First-principles data

aqueous reaction H2O + H16OSi10 (SMILES O[SiH]1[SiH]2[SiH2][SiH]3[SiH2][SiH]([SiH2]2)[SiH2][SiH]1[SiH2]3) → H16O2Si10 (SMILES O[Si]1(O)[SiH]2[SiH2][SiH]3[SiH2][SiH]([SiH2]2)[SiH2][SiH]1[SiH2]3) + H2, un-ionized molecules at 1 M in pure water, without explicit solvation / LC-ωPBE-D3(BJ)/SMD//B3LYP-D4 (remark: checked against only a few measurements) / change in Gibbs energy on reaction at 25 °C -70.9 kJ/mol
H$_{2}$O + Ga(OH)$_{2}$(PH$_{2}$)(H$_{2}$O) reaction yielding PH$_{3}$ + Ga(OH)$_{3}$(H$_{2}$O) in water, un-ionized molecules at 1 M in pure water, without explicit solvation / r²SCAN-D4/SMD//B3LYP-D4 (remark: checked against only a few measurements) / change in Gibbs energy on reaction at 25 °C -17.5 kJ/mol